Calculated properties

Compound  Symmetry  Case  Theory  Remark  Result
CrPt2Al  P4/mmm  -  GGA-PBEsol  -  mean density of states in a window of roughly ±0.4 eV centred on E$_F$ 0.596 states/eV per atom; spin polarisation near the Fermi level 41.94 %; Voigt–Reuss–Hill shear modulus 95.97 GPa; modulus of elasticity (Hill average) 249.5 GPa; elastic constant C$_{11}$ 297.2 GPa; elastic constant C$_{12}$ 146.4 GPa
CuSr$_2$  Pnma  $\mathrm{La_{Sr}}$ (site 1 of 2), sublattice concentration 1/16  HSE  -  mean density of states in a window of roughly ±0.4 eV centred on E$_F$ 0.738 states/eV per atom
Zn$_2$CuAg  I$\bar{4}$m2  $\mathrm{Cu_{Zn}}$[0] (site 1 of 2), 36-site supercell  HISS  -  mean density of states in a window of roughly ±0.4 eV centred on E$_F$ 0.193 states/eV per atom
Ti$_5$Te$_4$  I4/m  (110) surface, d$_{slab}$ = 7.1 Å  r²SCAN  -  work function φ 3.87 eV
Na$_2$Ba$_2$SeSF$_2$  Imma  -  PET-MAD-S 1.6 (machine-learned potential)  -  K$_0$ 40 GPa
VCr  Fd-3m  (111) surface, 6.6 Å film  HSE  -  work function φ 4.26 eV
Al$_5$Ga$_3$As$_7$Sb  Cm  $\mathrm{Si_{Ga}}$ (site 2 of 3), sublattice concentration 1/6  MACE-MPA-0 (machine-learned potential)  -  substitution energy 0.81 eV
TlKTe$_2$  I4/mcm  $\mathrm{As_{Te}}$, sublattice concentration 1/16  optPBE-vdW  doubtful: it includes the strain energy of another functional's geometry  substitution energy 1.44 eV
Ga$_2$Mg$_2$S$_5$  P$\bar{3}$m1  freestanding sheet, 1L  r²SCAN+D3(BJ)  -  calculated smallest valence-to-conduction band gap at the same k-point 1.996 eV
NiCo$_2$Fe  R3m  $\mathrm{Ga_{Ni}}$, doped with 25% gallium  optB88-vdW  -  mean density of states in a window of roughly ±0.4 eV centred on E$_F$ 1.121 states/eV per atom; spin polarisation near the Fermi level -37.92 %; total spin magnetic moment of the cell 22.82 μB; largest local magnetic moment (spin contribution) 2.254 μB
CdCu$_2$O$_4$  Fd$\bar{3}$m  -  SevenNet-l3i5 (machine-learned potential)  -  formation enthalpy -0.55 eV atom⁻¹
Zr$_2$HfSSe$_5$  P3m1  $\mathrm{Br_{Se}}$ (site 3 of 5), sublattice concentration 1/20  r²SCAN+rVV10  doubtful  calculated largest energy gap near the Fermi level 0.397 eV